## Ge(111), with one H on each top Ge atom, etch step (*Ge)3Ge(NH2) + H2O(g) → (*Ge)2Ge(NH2)(OH) + *GeH (H2O breaking the Ge-Ge back bond), 1.25 nm² cell
r²SCAN+rVV10 results
zero-point contribution to the activation barrier measured from the adsorbed reactant: -0.11 eV
zero-point vibrational energy (ZPVE) contribution to the transition state energy relative to isolated reactants: -0.04 eV
ZPE correction to E_ads (before reaction): 0.07 eV
ZPE correction to ΔE_rxn (product relative to separated reactants): 0.02 eV